First-principles data

## SiF(CH3)3* dissociation into SiF(CH3)2* and CH3* on W(110)
harmonic transition-state theory on r2SCAN+rVV10//rev-vdW-DF2 results
remark: the same calculation in rev-vdW-DF2 missed its lab check on barriers; a lower path, on which other bonds change too, may exist; only an estimate, as no saddle converged
log₁₀ of the forward rate constant k_f (s⁻¹) at 200 °C: -1.5
log₁₀ of the forward rate constant k_f (s⁻¹) at 300 °C: 0.8
log₁₀ of the forward rate constant k_f (s⁻¹) at 400 °C: 2.4
log10 of the reverse rate constant in s⁻¹ at 300 °C, per site at unit coverages: -10.1
log10 of the fraction of gas-phase collisions with the surface that lead to reaction at 300 °C: -9.4

## aluminum nitride (AlN), (Ga_{Al}–V_{Al}) defect complex, charge -1, spin 1, about C1 symmetry, nucleus: Al with 4 N at 1.87 to 1.90 Å, 1.87 Å from the atom with the most spin
r2SCAN on HSE06 geometries results
remark: the isotropic part lacks core polarization
isotropic ²⁷Al HFCC: -14.1 MHz
axial part b of the aluminum-27 hyperfine interaction (A∥ = A_iso + 2b): 0.44 MHz